Calculated properties

ScInAl [P-6m2], (11-20) surface, 9.3 Å film by N12 → WF 3.82 eV
InCuFe2Se4 [I-42m], Zn substituting for In, 1 in 4 by r2SCAN+rVV10 (remark: doubtful) → cell spin magnetic moment 0.001 μB, maximum local spin moment 3.357 μB
MgZrAg [P4/nmm], (110) surface, 11.6 Å film by HSE12 → mean density of states in a window of roughly ±0.2 eV centred on E_F 0.521 states/eV per atom
Al₂NiY [No. 65], (100) face, d_slab = 8.3 Å by HSE → calculated band-gap energy 0.00 eV
Sn₁₅GaAg₄Au₄ [No. 1] by MS-B86bl → mean density of states in a window of roughly ±0.4 eV centred on E_F 0.425 states/eV per atom
VInO₄-V, Ga_V center, site fraction 1/4 by r2SCAN+D3(BJ) → substitutional energy 6.20 eV
Na2LiBa3SbBi2 [Amm2] by r²SCAN → bulk modulus B 27 GPa
CaP [No. 189], Sn_P center (site 1 of 2), site fraction 1/18 by r2SCAN+rVV10 (remark: doubtful) → substitutional energy 2.29 eV
Se₂PtS₆ [No. 12] by AK13 (remark: doubtful) → directionally averaged hole effective mass (harmonic mean) 1.012 mₑ
LuH₂Br, V_Lu[0] center in a sheet, 32 atoms per supercell by HSE (remark: doubtful) → WF 7.07 eV
Mo₂Zn₃O₉ [No. 11], Bi_Zn center (site 2 of 3), site fraction 1/6 by GGA-PBEsol → substitutional energy 2.30 eV
CrTiSiN [R3m] by GAM → mean density of states in a window of roughly ±0.2 eV centred on E_F 0.606 states/eV per atom, average Fermi velocity 3.118 10⁵ m/s, spin polarisation of the electronic states near the Fermi level -10.42 %, maximum local spin moment 2.234 μB